DFT results

| compound | symmetry | system | method | slowest-direction electron v_peak [10⁷ cm/s] | E-field for electrons to attain 90% of v_max in the slowest direction [kV/cm] | field at the electrons' peak velocity, in the slowest direction [kV/cm] | electron drift velocity reduction between E_peak and 2E_peak (slowest direction) [%] | drift velocity of electrons under a 100 kV/cm field applied in the slowest transport direction [10⁷ cm/s] | electron mean energy (F = 100 kV/cm, slowest direction) [eV] |
|---|---|---|---|---|---|---|---|---|---|
| In₈P₇Sb | P3m1 | bands: hse06, direction: slowest, kelvin: 300, field: 100, length: 50 | ensemble Monte Carlo (on r2SCAN's valleys corrected by HSE06) | 2.41 | 7.2 | 11 | 31 | 0.59 | 0.769 |